Calculated properties

crystal; system; theory; remark; result
H/Si(110) at a coverage of one H on every top-layer Si atom; etch step (*Si)(*SiH)2SiH + HCl(g) → (*SiH)2SiHCl + *SiH (HCl breaking the Si-Si back bond), lateral cell size: 1.25 nm²; RPBE//r²SCAN+rVV10; r2SCAN+rVV10 missed its lab check on barriers; "activation barrier (from the adsorbed state) 2.51 eV; transition-state energy (relative to the separated reactants) 2.55 eV; reverse barrier 2.53 eV; overall barrier (largest rise from any state to a later one) 2.55 eV"
amorphous SiO₂ with 4.1 OH per 100 Å² of surface; reaction O-H* + GaCl3 → O-GaCl2* + HCl, 1.45 nm² periodic slab model; r²SCAN+rVV10; "this method missed its lab check on barriers; one patch of a glass that a learned potential made; the adsorbed and transition states count from slightly different forms of the surface; the reference surface relaxed to a lower form; the slab has a lower form"; activation barrier (from the adsorbed state) 0.80 eV